With r2SCAN+rVV10, we obtain for the t-ZrO2(001)/cubic InP(100) interface, coincidence cell 2 a d_min (film–substrate) of 1.65 angstrom.

With r2SCAN+rVV10 with HSE06 band edges, we obtain for Fd-3m Si(111) on Cmcm InVO4(010) a hole barrier from the film into the substrate of 2.52 eV and an electron barrier from the substrate into the film of -1.01 eV.

Calculations on cubic PoO2(110) with an orthorhombic perovskite GdGaO3(001) overlayer with r2SCAN+rVV10 with HSE06 band edges (remark: 4f levels left out) yield a hole barrier from the film into the substrate of -0.402 eV and an electron barrier from the substrate into the film of 3.25 eV.

Calculations on LaTc2Ge2 in I4/mmm, tetragonal (partner: Mg(0001)) with r2SCAN+rVV10 yield a r2SCAN+rVV10 work of adhesion Wad with Mg(0001) of 1.77 J/m^2, an adhesion-to-cohesion ratio for contact with magnesium (0001) at the r²SCAN-rVV10 level of 1.246 and a γ_int with Mg(0001) (r²SCAN+rVV10) of 0.39 J/m^2.

With r2SCAN+rVV10 with HSE06 band edges, we obtain for the Pt(001)–KCl(110) interface a barrier height ΦBn of 3.16 eV.

Calculations on Ti6GaC4 in Cmcm, orthorhombic with r2SCAN meta-GGA yield a volume per atom of 12 Å^3/atom.

Calculations on RhSi/Si(100) with r2SCAN with HSE06 band edges (remark: this method failed a lab check: a barrier's change between two contacts on one III–V crystal; this method failed a lab check: a barrier's change between two nitrides or other such compounds on Si or Ge) yield a barrier height ΦBn of 0.662 eV and a barrier height ΦBp of 0.457 eV. In the lab, RhSi on Si shows a Schottky barrier for electrons of 0.69 eV ((100) face, n-type) and a Schottky barrier for holes of 0.34 eV (p-type).

Calculations on cubic MgS(100) with a cubic Ar(100) overlayer, coincidence cell 2 with r2SCAN+rVV10 with HSE06 band edges yield a hole barrier from the film into the substrate of -5.35 eV and an electron barrier from the substrate into the film of 1.23 eV.

With r2SCAN+rVV10, we obtain for the cubic RuAl(110)/fcc Cu(100) interface, coincidence cell 3 an interface separation energy of 3.99 J/m^2, a d_min (film–substrate) of 2.48 angstrom and a contact potential across the interface of 0.286 eV.

With r2SCAN+rVV10, we obtain for the tetragonal InGaP2(100) [zincblende (110)]/tetragonal Na2HgO2(001) interface, coincidence cell 2 an interface separation energy of 0.434 J/m^2, a d_min (film–substrate) of 2.28 angstrom and a potential step due to the interface dipole of 2.43 eV.

Calculations on t-HfO2(001) with a cubic LiCl(100) overlayer with r2SCAN+rVV10 with HSE06 band edges yield a hole barrier from the film into the substrate of 0.258 eV and an electron barrier from the substrate into the film of 1.85 eV.

With r2SCAN+rVV10 with HSE06 band edges, we obtain for a Re(10-10) contact to MoTe2 monolayer (remark: this method failed a lab check: a barrier's change between two contacts, against spectra) a barrier height ΦBn of 0.719 eV and a barrier height ΦBp of 0.657 eV.

With r2SCAN+rVV10, we obtain for the face-centered cubic Au(111)/orthorhombic MgTi2O5(001) interface (remark: this method failed a lab check: work of separation) an interface separation energy of 0.735 J/m^2.

Calculations on I41/amd TbAsO4(110) on Pmc21 InGaN2(100) [wurtzite (11-20)] with r2SCAN+rVV10 with HSE06 band edges (remark: 4f levels left out) yield a hole barrier from the film into the substrate of -2.22 eV and an electron barrier from the substrate into the film of 2.18 eV.

Calculations on the fcc Cu(111)/hexagonal Sr3GaN3(0001) interface with r2SCAN+rVV10 (remark: this method failed a lab check: work of separation) yield an interface separation energy of 1.35 J/m^2.

With r2SCAN+rVV10, we obtain for TaRuSe4 (2L) (remark: this method failed a lab check: work of separation) a separation work of 0.360 J/m^2.

Calculations on an AlB2-type ThNi2(10-11) contact to rhombohedral Sr3P2O8(01-12), coincidence cell 2 with r2SCAN+rVV10 with HSE06 band edges (remark: this method failed a lab check: a barrier's change between two metals on one substrate) yield a barrier height ΦBn of 2.54 eV and a barrier height ΦBp of 4.99 eV.

Calculations on AgGaP2Se6 (2L) with r2SCAN+rVV10 (remark: this method failed a lab check: work of separation) yield a separation work of 0.262 J/m^2.

With r2SCAN+rVV10 with HSE06 band edges, we obtain for a cubic ScB12(100) contact to pyroxene-type BiGaO3(001) (remark: this method failed a lab check: a barrier's change between two metals on one substrate) a barrier height ΦBn of 1.16 eV and a barrier height ΦBp of 1.78 eV.

Calculations on Cd2GeSiAs4 in I-4, tetragonal with r2SCAN+rVV10 yield a D_calc of 5.34 g/cm3, a decomposition energy ΔEd (compound minus competing phases) of 0 meV atom⁻¹ and a crystal binding energy relative to isolated atoms of 3.13 eV/atom.

With r2SCAN+rVV10, we obtain for the antifluorite Na2Te(110)/tetragonal CuInSe2(110) interface, coincidence cell 2 an interface separation energy of 0.466 J/m^2, a d_min (film–substrate) of 2.62 angstrom and a potential step due to the interface dipole of -1.08 eV.

Calculations on P-3m1 MgO2H2(0001) on F-43m GaAs(110), fit 2 with r2SCAN+rVV10 yield an interface separation energy of 0.211 J/m^2, a d_min (film–substrate) of 2.70 angstrom and a potential step due to the interface dipole of -0.191 eV.

Calculations on P63/mmc Al5C3N(0001) on P4mm PbTiO3(100) with r2SCAN+rVV10 yield an interface separation energy of 1.78 J/m^2, a d_min (film–substrate) of 1.88 angstrom and a potential step due to the interface dipole of 0.122 eV.

With r2SCAN+rVV10 with HSE06 band edges, we obtain for orthorhombic Si2N2O(010) with a cubic RbCl(100) overlayer a hole barrier from the film into the substrate of -1.18 eV and an electron barrier from the substrate into the film of -1.53 eV.

With r2SCAN meta-GGA, we obtain for Y3MnC3 in Cmcm, orthorhombic a volume per atom of 16 Å^3/atom.

Calculations on the cubic HfN(100)/zircon-type HfSiO4(101) interface, coincidence cell 2 with r2SCAN+rVV10 (remark: this method failed a lab check: work of separation) yield an interface separation energy of 1.77 J/m^2.

With r2SCAN+rVV10, we obtain for a Td-MoTe2 contact to GaS monolayer a work per unit area to rigidly separate the interface of 0.256 J/m^2, a monolayer–substrate separation of 3.27 angstrom, a contact work function of 4.80 eV and an E_vac(with sheet) − E_vac(without sheet) of -0.0468 eV.

With r2SCAN+rVV10, we obtain for the face-centered cubic Rh(111)/cubic GaAs(111)B interface a d_min (film–substrate) of 2.34 angstrom and a potential step due to the interface dipole of 0.0460 eV.

With HSE06 + SOC, we obtain for the Al0.8125Ga0.1875As0.75Sb0.25–GaAs heterointerface grown on GaAs(001) an electron barrier from the first layer into the second layer of -0.118 eV, a hole barrier from the first layer into the second layer of 0.00331 eV, a theoretical band gap of the first layer of 1.42 eV and a theoretical band gap of the second layer of 1.30 eV.

Calculations on the cubic VN(100)/monoclinic Ta2O5(100) interface with r2SCAN+rVV10 (remark: this method failed a lab check: work of separation) yield an interface separation energy of 1.42 J/m^2.

With r2SCAN with HSE06 band edges, we obtain for Zn/ZnS(110) (remark: this method failed a lab check: a barrier's change between two contacts on one III–V crystal; this method failed a lab check: a barrier's change between two nitrides or other such compounds on Si or Ge) a barrier height ΦBn of 1.30 eV and a barrier height ΦBp of 2.05 eV.

With HSE06 with spin-orbit coupling where it matters, at 300 K, we obtain for Cd2TeSe in P-4m2 a conduction-band DOS effective mass from HSE06 of 0.10 m0.